DFT results

## thallium molybdenum oxide (Tl2Mo2O7) [Cmce]
r2SCAN+rVV10 results
theoretical direct band gap: 2.40 eV

## Hg3S2F2 [I2_13]
r²SCAN results
frequency of the highest optical mode at q = 0 neglecting LO–TO splitting: 322 cm^-1
frequency ω of the phonon with the highest infrared intensity: 115 cm^-1
strongest IR peak intensity normalized to the sum of all IR intensities: 34 %
integrated molar absorption coefficient of the strongest IR line: 490 km/mol per formula unit
volume-normalized sum of all IR mode intensities: 10.51 km/mol per Å³

## Li2BiSeBr3 [R3m]
r2SCAN+D4 results
minimum splitting between the top two valence bands near the VBM: 0.78 eV
lowest hole effective mass in any crystal direction: 1.64 m₀
maximum eigenvalue of the hole effective-mass tensor: 10 m₀
VB1–VB2 splitting at the VBM: 0.94 eV
avg. intralayer hole eff. mass: 1.64 m₀

## Ca(SCN)2 [Immm]
HSE06 results
theoretical direct band gap: 3.70 eV

## β-MoO3 [P2_1/c]
r2SCAN+D4 results
theoretical density: 4.53 g/cc
lab value: MoO3 (Pnma): density = 4.7 g/cm³ (298 K)

## SrMn2N2 [I4/mmm]
r²SCAN results
electron effective mass for density of states calculations: 0.30 m₀
lightest principal electron mass: 0.32 m₀
electron effective mass in the heaviest direction: 0.33 m₀
CB to CB+1 separation ΔE at the CBM k-point: 0.57 eV
density of states effective mass of holes mdh: 1.86 m₀
lowest hole effective mass in any crystal direction: 1.16 m₀

## Sc(SCN)Cl2 [P-1]
r2SCAN+D4 results
theoretical density: 2.08 g/cc
formation energy with respect to competing phases: 133 meV per atom

## YCCl [C2/m]
r2SCAN+rVV10 results
current spin polarization P (majority minus minority): 0.0 %
rms electron velocity at the Fermi level: 7.04 10⁵ m/s
resistivity–MFP product: 23.9 10⁻¹⁶ Ω m²
ρλ along the best axis: 12.8 10⁻¹⁶ Ω m²
maximum plasma frequency over all directions: 5.49 eV
average in-plane plasma frequency: 4.80 eV

## ZrGeTe4 [Cmc2_1]
r²SCAN results
optical permittivity ε_opt: 13.50

## lead tantalum vanadium oxide (PbTa2V2O11) [R-3m]
r²SCAN results
remark: without LO-TO splitting
highest-frequency Γ mode without LO–TO splitting: 1043 cm^-1

## K2Cd3GeP4 [Cm]
r2SCAN+rVV10 results
mean atomic volume: 25 Å3/atom

## niobium aluminum nitride (Nb2AlN) [P6_3/mmc]
r²SCAN results
magnetic moment: 0.0 μB per atom

## Zr6ZnN [R-3]
r²SCAN results
theoretical density: 6.56 g/cc
formation energy with respect to competing phases: 142 meV per atom
cohesive energy Ec: 5.54 eV/atom
DOS at EF: 0.74 per eV per atom

## Tl5Se2 [R-3m]
PBEsol results
theoretical density: 9.35 g/cc
DOS at EF: 0.26 per eV per atom

## rubidium uranium titanium oxide (Rb2UTiO6) [P4mm]
HSE06 results
theoretical Eg: 3.5 eV

## RuAsSe [P2_1/c]
r2SCAN+rVV10 results
formation energy from the elements: -0.5 eV/atom

## K2Zn(SeO3)2 [R-3m]
r2SCAN+rVV10 results
magnetic moment: 0.0 μB per atom

## CsTlI2F4 [R-3m]
r²SCAN results
optical permittivity ε_opt: 3.29
lowest optical phonon frequency ω_opt(Γ): 7 cm^-1
max. Gamma-point phonon frequency (incl. LO/TO splitting): 489 cm^-1

## Y-Mg-Ru compound Y2MgRu2 [Immm]
r2SCAN, from the optical spectrum results
free-carrier plasma frequency ωp: 3.57 eV

## potassium hydride (K5H2) [R-3m]
r2SCAN+rVV10 results
magnetic moment: 0.0 μB per atom

## calcium indium silicide (Ca4In3Si) [Im-3m]
r²SCAN results
theoretical density: 4.11 g/cc
formation energy with respect to competing phases: 118 meV per atom
cohesive energy Ec: 3.00 eV/atom
DOS at EF: 0.50 per eV per atom

## scandium titanium oxide (Sc2TiO5) [Cmcm]
r²SCAN results
low-frequency dielectric constant: 21

## LiB6 [Cmmm]
r²SCAN results
smallest direct gap of the r2SCAN band structure underlying the model: 2.27 eV

## BaPbW2O8 [P2]
DD-r2SCANH with spin-orbit coupling results
theoretical Eg: 4.8 eV